Calculated properties

[PBEsol on HSE06 geometries] pseudomorphic Al0.25Ga0.75N on GaN(0001), interstitial H (charge -1; 2.3 Å into the Al0.25Ga0.75N from the interface at the Ga face (0001) of GaN; nearest its centre are H at 0.0 Å, Ga at 1.8 Å and Ga at 1.8 Å) in a stack (remark: atoms' shifts narrowly missed their lab check; one small model of the interface; the alloy is an ordered stand-in): Al 2p ΔBE due to the defect (initial state, single atom, r = 3.8 Å from the defect centre) = -0.48 eV
[DD-PBE0 on HSE06 geometries] HZO (HfZrO₄) (Pc), Fe_{Hf}, polar orthorhombic phase, Hf and Zr in alternate (001) planes, charge -1, spin 5/2, about C1 symmetry, nucleus: Zr with 7 O at 2.02 to 2.29 Å, 3.59 Å from the atom with the most spin (remark: not checked against measurements; the sign means little, as η is near 1): quadrupole interaction constant eQV_zz/h for zirconium-91 = 21.5 MHz
[transition-state theory on ωB97M(2)//PBE0-D3(BJ)] gas-phase reaction MoMe6 + NH3 → MoMe5(NH2) + CH4 (remark: not checked against measurements; the barrier from the reactants' complex may be much higher): log10 of the pseudo-first-order rate coefficient (s⁻¹) at 200 °C under 100 Pa of the co-reactant = -6.7, log10 of the pseudo-first-order rate coefficient (s⁻¹) at 300 °C under 100 Pa of the co-reactant = -5.2, log10 of the pseudo-first-order rate coefficient (s⁻¹) at 400 °C under 100 Pa of the co-reactant = -4.0
[r2SCAN+rVV10] CH₃ on O-precovered Ru(0001) (quarter monolayer, hcp hollows, 2×2 periodicity), coverage 0.99 × 10¹⁴ cm⁻², molecular state (remark: not checked against measurements): E_ads (negative for stable adsorption) = -2.02 eV
[PBE0-D3(BJ)//ωB97X-D3(BJ)] e + SbH₂F → F + SbH₂+ + 2e (dissociative ionization, gas phase) (remark: not checked against measurements): 0 K thermochemical threshold energy = 12.92 eV
[optB88-vdW//r2SCAN+rVV10] a-Si₃N₄ surface bearing 4.3 NH₂ groups and 4.3 NH groups per nm², reaction N-H* + Ru(EtCp)2 → N-Ru(EtCp)* + EtCpH (Ru(EtCp)2 = bis(ethylcyclopentadienyl)ruthenium) at a full inhibitor layer of 2,2,6,6-tetramethyl-3,5-heptanedione (enol) (bound by Hthd + NH2* → C11H19O2* + NH3; 1.7 per nm²), less one molecule per cell,, simulation cell cross-section 1.16 nm² (remark: not checked against measurements; crowded by its periodic images; its edge-sharing tetrahedra may be unusually reactive; one patch of a glass that a learned potential made; the reference layer relaxed to a lower form; the slab has a lower form): activation barrier from the adsorbed state = 2.44 eV
[optB88-vdW//rev-vdW-DF2] reaction Cu(acac)* + O* → Cu(CH3C(O)CHC(CH2)O)* + OH* on Cu(111), acac: acetylacetonate (remark: this method puts whole depositions too far uphill): reaction energy E_rxn, non-interacting separate adsorbates = 0.08 eV
[r2SCAN+rVV10] hydroxylated ZrO₂(1̄11) in the monoclinic phase, with 4.5 bridging OH/nm², inhibitor layer of (dimethylamino)trimethylsilane (bound by SiMe3(NMe2) + H* → SiC3H9* + C2H7N), simulation cell cross-section 1.33 nm² (remark: this method missed its lab check on layers' densities and losses): reaction energy per newly adsorbed molecule as the surface density rises from 0 to 0.8 molecules/nm² = -1.03 eV, reaction energy per newly adsorbed molecule as the surface density rises from 0.8 to 1.5 molecules/nm² = -1.06 eV, reaction energy per newly adsorbed molecule as the surface density rises from 1.5 to 2.3 molecules/nm² = -1.09 eV, reaction energy per newly adsorbed molecule as the surface density rises from 2.3 to 3 molecules/nm² = -0.95 eV, reaction energy per newly adsorbed molecule as the surface density rises from 3 to 3.8 molecules/nm² = 0.84 eV